Calculations on FeGaO4 [I41md] with r²SCAN (remark: doubtful: the gap is so narrow that the bands may be crossed or inverted) yield a computed Eg (direct) of 0.391 eV.
With revTPSS, we obtain for calcium tungstate [I41/a] (uniaxial strain ∥ [001]: +1.5%) a computed Eg (direct) of 4.157 eV.
With PBEsol, we obtain for Ag3P11 [Cm] a computed Eg (direct) of 1.123 eV.
With HSE06, we obtain for HfZr3S6Se2 [P3m1] a computed Eg (direct) of 1.423 eV, a reciprocal of the direction-averaged inverse hole effective mass of 0.277 mₑ and a median energy of optical excitations of 5.033 eV.
Calculations on Ge2H6Cl5SeTa [Cmc21] with HSE06+D3 yield a computed Eg (direct) of 3.557 eV.
Calculations on NaAgI6 [P-1] with HSE06 yield a computed Eg (direct) of 0.877 eV, a VRH shear modulus G of 2.88 GPa, a VRH Young's modulus of 7.32 GPa, a ν_VRH of 0.273, a polycrystalline P-wave velocity of 1.523 km/s and a S-wave velocity of the polycrystalline material of 0.851 km/s.
Calculations on carbon disulfide [R-3c] with DD-RSH-CAM yield a computed Eg (direct) of 5.352 eV.
With evGW0@r2SCAN, we obtain for TeF6 [Im-3m] (at 6 GPa) a computed Eg (direct) of 11.08 eV.